compound  system  theory  remark  result
F-containing a-HfO2 with 6.7 HF/nm² adsorbed (rearranged structure)  removal of one surface atom as H2O(g), simulation cell with a 1.20 nm² cross-section parallel to the surface  r2SCAN+rVV10  not checked against measurements; a rebuilt layer, which a real surface needn't reach; an upper bound; one patch of a glass that a learned potential made  removal energy of the most easily removed site found, with surface species providing any ligands 1.33 eV
C54 TiSi2(001) / 2.6 O atoms per nm² / bcc Mo(110) junction  stacking order from bottom to top, 4:11 coincidence of surface cells, maximum strain 2%, 13° twist between close-packed rows of successive crystals, axes chosen so that a < b < c  PBEsol  the same calculation in r2SCAN missed its lab check; an idealized interface  smallest work of separation among the possible fracture planes 2.46 J/m²
zircon-type hafnium(IV) silicate  hydrogen interstitial (H_{i}), charge +1, atom: Hf with 8 O at 2.04 to 2.29 Å and 1 H at 2.53 Å, 2.5 Å from the defect  r2SCAN ΔSCF  such values missed their lab check, which had only other elements; the frozen core may make Hf's shifts 10 to 20% too large  Hf 4f BE shift vs. pristine crystal 0.47 eV; Hf 4f initial-state CLS vs. defect-free bulk 0.48 eV; ΔEB(Hf 4f) due to final-state effects (vs. the pristine host) -0.01 eV
reaction Rh(CH3C(O)CHC(CH2)O)* → Rh* + CH3C(O)CHC(CH2)O* on Si-terminated MnP-type RhSi(011) (axes b < a < c)  -  optB88-vdW//rev-vdW-DF2  this method puts whole depositions too far uphill  reaction energy for separately adsorbed reactants and products 0.00 eV